Task: estimate the SevenNet-l3i5 (machine-learned potential) result for CsInO6Ti2 (space group P4/mmm, tetragonal).
Answer: lowest optical phonon frequency at Γ (imaginary shown as negative) -223.0 1/cm

Q: What does DFT (r2SCAN) give for BaCaNb2O6 (space group P4/mmm, tetragonal)?
A: The lowest optical phonon frequency at Γ (imaginary shown as negative) is -73.08 1/cm.

Q: What does DFT (PBEsol) give for GeO4Si (space group Cmmm, orthorhombic) (-1.5% [100] uniaxial strain)?
A: The lowest optical phonon frequency at Γ (imaginary shown as negative) is 176.5 1/cm and the mean electronic dielectric constant ε∞ is 3.873.

Q: What does SevenNet-l3i5 (machine-learned potential) give for O4TaY (space group P-4m2, tetragonal)?
A: The lowest optical phonon frequency at Γ (imaginary shown as negative) is -171.9 1/cm.

Task: estimate the DFT (PBE) result for zircon-type CaCrO4 ((001) in-plane biaxial strain of +0.75%).
Answer: lowest optical phonon frequency at Γ (imaginary shown as negative) 80.08 1/cm, mean electronic dielectric constant ε∞ 3.521, orientationally averaged refractive index in the long-wavelength limit 1.876 and birefringence (ne − no) 0.120

Task: estimate the DFT (PBE) result for BrFRb2 (space group P4/mbm, tetragonal) (under 4 GPa pressure).
Answer: lowest optical phonon frequency at Γ (imaginary shown as negative) -38.24 1/cm and mean electronic dielectric constant ε∞ 2.642

Task: estimate the PET-MAD-S 1.6 (machine-learned potential) result for CHf3Mo3N5 (space group P2/m, monoclinic).
Answer: lowest optical phonon frequency at Γ (imaginary shown as negative) -228.1 1/cm

Task: estimate the PET-OMAD-S (machine-learned potential) result for Cu3TaSe4 (space group P-43m).
Answer: lowest optical phonon frequency at Γ (imaginary shown as negative) 72.22 1/cm

Q: What does DFT (PBE) give for chalcopyrite As2GeZn (space group I-42d, tetragonal) (-3% [001] uniaxial strain)?
A: The lowest optical phonon frequency at Γ (imaginary shown as negative) is 64.73 1/cm.

Task: estimate the DFT (PBE) result for NbFe2Al (space group Fm-3m) (on the lattice of VFe2Al).
Answer: lowest optical phonon frequency at Γ (imaginary shown as negative) 277.4 1/cm

Task: estimate the PET-OMat-S (machine-learned potential) result for Si5Sn (space group P31m, trigonal).
Answer: lowest optical phonon frequency at Γ (imaginary shown as negative) 79.44 1/cm

Q: What does PET-MAD-S 1.6 (machine-learned potential) give for Si2Ta3Zr (space group Pmc21, orthorhombic)?
A: The lowest optical phonon frequency at Γ (imaginary shown as negative) is 98.34 1/cm.

Task: estimate the GFN1-xTB (tight binding) result for AsIn6P5 (space group P3m1, trigonal).
Answer: lowest optical phonon frequency at Γ (imaginary shown as negative) 24.95 1/cm

Q: What does SevenNet-l3i5 (machine-learned potential) give for OZn (space group P63mc, hexagonal)?
A: The lowest optical phonon frequency at Γ (imaginary shown as negative) is 65.74 1/cm.

Q: What does optB86b-vdW give for Al2CS (space group R3m, rhombohedral)?
A: The lowest optical phonon frequency at Γ (imaginary shown as negative) is 145.9 1/cm.

Task: estimate the SevenNet-l3i5 (machine-learned potential) result for IrCo3GeSi3 (space group R3) (at 1.5 GPa).
Answer: lowest optical phonon frequency at Γ (imaginary shown as negative) 90.77 1/cm

Q: What does SevenNet-0 (machine-learned potential) give for HfO8SiZr2 (space group P-4m2, tetragonal)?
A: The lowest optical phonon frequency at Γ (imaginary shown as negative) is -252.6 1/cm.

Task: estimate the r²SCAN+rVV10 result for SSeSn2 (space group Pmn21, orthorhombic).
Answer: lowest optical phonon frequency at Γ (imaginary shown as negative) 37.80 1/cm

Q: What does DFT (LDA) give for In3GaSb4 (space group P-43m) (remark: doubtful)?
A: The lowest optical phonon frequency at Γ (imaginary shown as negative) is 40.05 1/cm.

Q: What does PBE+D3(BJ) give for α-HgI2 ((001) in-plane biaxial strain of +1.2%)?
A: The lowest optical phonon frequency at Γ (imaginary shown as negative) is 14.87 1/cm.

Task: estimate the SevenNet-0 (machine-learned potential) result for CoBi2SnO6 (space group R3).
Answer: lowest optical phonon frequency at Γ (imaginary shown as negative) 74.50 1/cm

Task: estimate the DFT (PBEsol) result for Li2AgIn (space group Fm-3m).
Answer: lowest optical phonon frequency at Γ (imaginary shown as negative) 87.36 1/cm

Task: estimate the PET-OMat-S (machine-learned potential) result for Co2IrTa (space group P4/mmm, tetragonal) (under +3.38% shear between [110] and [001]).
Answer: lowest optical phonon frequency at Γ (imaginary shown as negative) 117.3 1/cm

Task: estimate the MACE-MPA-0 (machine-learned potential) result for Al2GaInO6 (space group P-3m1, trigonal).
Answer: lowest optical phonon frequency at Γ (imaginary shown as negative) 93.75 1/cm